PET-OMat-S (machine-learned potential) gives Nb6WCN6 (P3m1) a formation energy of -0.98 eV atom⁻¹.
PBEsol predicts that the (110) surface of Ba4Mg5Y (P4/mmm) (5.8 Å film) has a calculated band-gap energy of 0.00 eV.
r2SCAN predicts that a Ti substitutional on Zn in tetragonal Cu2 S4 Sn1 Zn1 (No. 82) (sublattice concentration 1/5) has a lattice constant a of 5.411 Å, a lattice constant c of 10.94 Å, an average distance from the impurity site to the 4 nearest atoms of 2.318 Å and a change in cell volume per atom of 1.008 %.
r2SCAN predicts that triclinic H2 K2 S1 Se1 (No. 1) has a formation energy of -0.81 eV atom⁻¹.
r2SCAN+rVV10 predicts that Mg substituting for Bi in Ba2BiTaO6 (R-3) (1 in 4) (remark: doubtful) has an energy of substitution of -2.98 eV.
PBEsol gives a neutral H interstitial in Pd5Sn (R32) (24-atom cell, Sn-rich) a formation enthalpy of -0.18 eV.
SOGGA gives the (1 0 0) surface of monoclinic Co1 Ir2 (No. 12) (t_film = 4.7 Å) a density of electronic states g(E) within roughly 0.2 eV on either side of the Fermi level of 1.529 states/eV per atom, a spin polarization near EF of -14.10 % and a largest local magnetic moment (spin contribution) of 1.333 μ_B.
SevenNet-0 (machine-learned potential) predicts that rhombohedral Ag1 Ba1 F6 (No. 166) has a K0 of 51 GPa.
r2SCAN predicts that the (10-10) surface of Ba2Sr7 (P-3m1) (11.6 Å film) has a specific surface energy of 0.42 J/m².
rev-vdW-DF2 gives Bi6Se4S2Te3 (Cm) a formation energy of -0.31 eV atom⁻¹.
HSE06+D3 predicts that monoclinic Se5 Sn1 (No. 12) has a calculated band-gap energy of 0.86 eV.
LAK predicts that a Pd substitutional on Si in tetragonal Hf2 Si1 (No. 140) (12.5% Pd doping) has a density of electronic states g(E) within roughly 0.4 eV on either side of the Fermi level of 0.544 states/eV per atom.